[vdW-DF2] ScIn3S6 (P21/m), (010) surface, 3.8 Å film (remark: doubtful: it includes the strain energy of another functional's geometry): surface energy σ = 0.2 J m-2
[SCAN+rVV10] MgPb2SSe2 (P3m1), (11-20) surface, 8.2 Å thick layer (remark: doubtful: it includes the strain energy of another functional's geometry): surface energy σ = 0.4 J m-2